With PET-OMat-S (machine-learned potential), we obtain for a neutral Te self-interstitial (Teᵢ) in O₂TeU₂ (space group I4/mmm) (pure-element reservoirs, 25-atom supercell) a formation enthalpy of 0.6 eV.

Calculations on a substitutional Ni impurity at the Al site (Ni_{Al}) in orthorhombic perovskite AlO₃Sc (sublattice concentration 1/8) with r2SCAN yield a ΔE_sub of 6.0 eV.

Calculations on SrCaMo2O8 (space group I-4) with rVV10+U yield a mean atomic volume of 14 Å3/atom.

Calculations on a (1 1 0)-oriented surface of gold tin antimonide (Au₃Sn₂Sb₂) (space group C2/m) (t_film = 4.0 Å) with PBEsol yield an E_surf of 0.6 J m-2.

With HISS, we obtain for V₇Mo₂ intermetallic (space group C2/m) a mean density of states in a window of roughly ±0.2 eV centred on EF of 1.010 states/eV per atom.

With PBEsol, we obtain for Fe3Co3Ni2 (space group Fmmm) a total magnetic moment per atom of 1.7 Bohr magnetons per atom.

With r2SCAN, we obtain for a neutral Mn vacancy (V_{Mn}) (site 1 of 2) in CrGeMn₂S₆ (space group R3) (cell size N_atoms = 30) a mean density of states in a window of roughly ±0.4 eV centred on EF of 0.284 states/eV per atom, a spin polarisation in the vicinity of the Fermi level of 25.73 %, a total spin moment per cell of 26.94 μB and a maximum site-projected spin moment of 4.025 μB.

Calculations on AsCsF₄(1 0 0) (space group C2) (t_film = 15.2 Å) with HSEsol+SOC (remark: doubtful: it includes the strain energy of another functional's geometry) yield an E_surf of 0.1 J m-2.

Calculations on a substitutional Fe impurity at the Hf site (Fe_{Hf}) in t-HfO₂ (sublattice concentration 1/16) with r2SCAN+rVV10 (remark: doubtful) yield a calculated maximum bandgap in the neighbourhood of the Fermi energy of 1.567 eV. In experiments on undoped HfO2 (phase not stated), the band gap is 5.8 eV (approximate value).

Calculations on a substitutional Rh impurity at the Cu site (Rh_{Cu}) in beta-CCuNS (space group P6₃mc) (sublattice concentration 1/8) with optB88-vdW (remark: doubtful: it includes the strain energy of another functional's geometry) yield a ΔE_sub of 1.9 eV.

With mBEEF, we obtain for PdZn₅ intermetallic (space group Amm2) a mean density of states in a window of roughly ±0.4 eV centred on EF of 0.247 states/eV per atom.

Calculations on MnO2 (space group Fd-3m) with PBEsol+SOC (remark: not the ground state) yield a total magnetic moment per atom of 1.0 Bohr magnetons per atom.

With PBEsol, we obtain for a (110) slab of Hf₂ZnIn intermetallic (with a thickness of about 8 Å) a mean density of states in a window of roughly ±0.2 eV centred on EF of 0.933 states/eV per atom.

Calculations on spinel N₄Si₃ with LAK yield a calculated maximum bandgap in the neighbourhood of the Fermi energy of 4.441 eV and a calculated HOMO-LUMO energy gap ΔEHL of 4.441 eV. Measurements on N4Si3 (Fd-3m) find a band gap of 4.8 eV (c (cubic)).

Calculations on a neutral Te interstitial in Zr6RuTe2 (space group P31m) (27-atom cell, from the pure elements) with r2SCAN+SOC (remark: doubtful: it includes the strain energy of another functional's geometry) yield a formation enthalpy of 2.6 eV.

With r2SCAN, we obtain for a neutral Cl vacancy (V_{Cl}) in cubic CdCl₃Cs (cell size N_atoms = 35) a mean outward displacement of first-shell atoms from the defect site of 0.147 Å and a largest displacement magnitude among host-lattice atoms of 0.260 Å.